First-principles data

Crystal	Space group	Case	Functional	Result
Fe2CeP2(001)	I4/mmm	-	RPBE	RPBE adsorption energy of H -0.50 eV; RPBE adsorption energy of N -1.23 eV; RPBE adsorption energy difference E_ads(H) − E_ads(N) 0.73 eV
Be15Ni8Ta6(100)	Fm-3m	-	RPBE	RPBE adsorption energy of H -1.00 eV; RPBE adsorption energy of N -3.32 eV; RPBE adsorption energy difference E_ads(H) − E_ads(N) 2.32 eV
Ni2MgGe2(11-20)	P-3m1	-	RPBE	RPBE adsorption energy of H -0.05 eV
RhTe2 (rhodium ditelluride)	C2/m	(20-1)-oriented surface, slab: large	RPBE	RPBE adsorption energy of H -0.09 eV; DFT-RPBE CH3 adsorption energy 1.03 eV; E_ads(H) − E_ads(CH3) (RPBE) -1.12 eV
Co2BiSbS2(001)	P21	-	RPBE	RPBE adsorption energy of H 0.35 eV
NbHf2C3(10-12)	P-3m1	slab: large	RPBE	RPBE adsorption energy of H -0.19 eV
NiAs-type rhodium monotelluride(11-20)	-	slab: large	RPBE	RPBE adsorption energy of H -0.08 eV; DFT-RPBE CH3 adsorption energy 1.21 eV; E_ads(H) − E_ads(CH3) (RPBE) -1.29 eV
Zr3ScC3O	Amm2	slab: large	RPBE	RPBE adsorption energy of H -0.28 eV